Calculated properties

cubic ZnS(110) on a rhombohedral MgTiO3(01-12) substrate | r²SCAN+rVV10 | ideal work of separation: 0.537 J m-2 | shortest nearest-neighbour distance across the interface: 2.02 Å | interface dipole: 1.16 eV
cubic LiBr(100) on a tetragonal Ga2AsP(001) [zincblende (100)] substrate | r²SCAN+rVV10 | ideal work of separation: 0.562 J m-2 | shortest nearest-neighbour distance across the interface: 2.63 Å | interface dipole: -0.520 eV
cubic Cu(110) on a cubic TbMg(110) substrate, lattice match 2 | r²SCAN+rVV10 | ideal work of separation: 2.81 J m-2 | shortest nearest-neighbour distance across the interface: 2.49 Å | contact potential: 0.808 eV
orthorhombic TiSi(210) on an orthorhombic AlGaN2(110) [wurtzite (10-10)] substrate, lattice match 2 | r²SCAN+rVV10 (remark: this method failed a lab check: work of separation) | ideal work of separation: 2.09 J m-2
tetragonal MgF2(100) on a cubic CaS(100) substrate | r²SCAN+rVV10 | ideal work of separation: 0.373 J m-2 | shortest nearest-neighbour distance across the interface: 2.28 Å | interface dipole: 0.567 eV
cubic LiCl(100) on a cubic AlAs(100) substrate | r²SCAN+rVV10 | ideal work of separation: 0.362 J m-2 | shortest nearest-neighbour distance across the interface: 2.34 Å | interface dipole: -2.38 eV
cubic MgS(100) on a tetragonal Cu2ZnGeS4(001) substrate | r²SCAN+rVV10 | ideal work of separation: 0.864 J m-2 | shortest nearest-neighbour distance across the interface: 2.43 Å | interface dipole: -0.521 eV
hexagonal LaZn5(10-10) on a cubic MgO(100) substrate | r²SCAN+rVV10 (remark: this method failed a lab check: work of separation) | ideal work of separation: 0.792 J m-2
P-3m1 Sc2C(0001) on P63/mmc TaS2(0001) | r²SCAN+rVV10 | ideal work of separation: 4.40 J m-2 | shortest nearest-neighbour distance across the interface: 2.68 Å | contact potential: -1.89 eV
cubic CdF2(111) on a hexagonal Si3N4(0001) substrate | r²SCAN+rVV10 | ideal work of separation: 2.53 J m-2 | shortest nearest-neighbour distance across the interface: 1.64 Å | interface dipole: -0.906 eV
cubic BaSe(100) on a cubic Na2Se(110) substrate, lattice match 2 | r²SCAN+rVV10 | ideal work of separation: 0.368 J m-2 | shortest nearest-neighbour distance across the interface: 2.89 Å | interface dipole: -0.168 eV
cubic NaBr(100) on a cubic CuBr(110) substrate | r²SCAN+rVV10 | ideal work of separation: 0.126 J m-2 | shortest nearest-neighbour distance across the interface: 2.47 Å | interface dipole: -0.684 eV
Fm-3m Pt(110) on P63mc GaN(11-20), fit 2 | r²SCAN+rVV10 (remark: this method failed a lab check: work of separation) | ideal work of separation: 2.62 J m-2
cubic SrF2(111) on a monoclinic HfZrO4(001) [ferroelectric hafnia (100)] substrate | r²SCAN+rVV10 | ideal work of separation: 1.31 J m-2 | shortest nearest-neighbour distance across the interface: 2.16 Å | interface dipole: -1.92 eV
P42/mnm RuO2(101) on C2/c CaAl4O7(100) | r²SCAN+rVV10 (remark: this method failed a lab check: work of separation) | ideal work of separation: 1.18 J m-2
TiO2(101) (I4_1/amd) on an orthorhombic CsS(101) substrate | r²SCAN+rVV10 | ideal work of separation: 0.668 J m-2 | shortest nearest-neighbour distance across the interface: 2.53 Å | interface dipole: 3.67 eV
hexagonal Ru(10-10) on a tetragonal SnF4(001) substrate | r²SCAN+rVV10 (remark: this method failed a lab check: work of separation) | ideal work of separation: 0.781 J m-2
hexagonal Nb2GaC(0001) on a hexagonal AlN(11-20) substrate, lattice match 3 | r²SCAN+rVV10 (remark: this method failed a lab check: work of separation) | ideal work of separation: 2.86 J m-2
cubic MgCu2(110) on a cubic BaSnO3(110) substrate | r²SCAN+rVV10 (remark: this method failed a lab check: work of separation) | ideal work of separation: 2.13 J m-2
orthorhombic NiB(010) on a cubic MgO(100) substrate, lattice match 2 | r²SCAN+rVV10 (remark: this method failed a lab check: work of separation) | ideal work of separation: 0.641 J m-2
cubic Ag(111) on a cubic ZrB12(111) substrate | r²SCAN+rVV10 | ideal work of separation: 2.37 J m-2 | shortest nearest-neighbour distance across the interface: 2.28 Å | contact potential: -1.31 eV
P42/mnm CoGa3(100) on F-43m ZnTe(110), fit 2 | r²SCAN+rVV10 (remark: this method failed a lab check: work of separation) | ideal work of separation: 1.07 J m-2
cubic VIr3(111) on a hexagonal NbSi2(0001) substrate, lattice match 2 | r²SCAN+rVV10 | ideal work of separation: 5.50 J m-2 | shortest nearest-neighbour distance across the interface: 2.38 Å | contact potential: 1.28 eV
I4/mcm W5Si3(101) on I4/mcm Mo5Si3(101), fit 2 | r²SCAN+rVV10 | ideal work of separation: 5.44 J m-2 | shortest nearest-neighbour distance across the interface: 2.45 Å | contact potential: 0.251 eV